Computed values

formula	symmetry	method	remark	C44 [GPa]	νH	polycrystalline longitudinal sound velocity [km/s]	polycrystalline shear wave velocity [km/s]	Debye temperature derived from elastic moduli [K]
Cu8SF6	R-3	PET-MAD-S 1.6+D3(BJ) (machine-learned potential)	doubtful: it relaxed to a cell whose proportions differ from the given one's by over 8%	15.81	0.407	3.376	1.337	197.4
La8AsP3Sb4	#139	MACE-MPA-0 (machine-learned potential)	-	28.51	0.229	4.321	2.560	266.4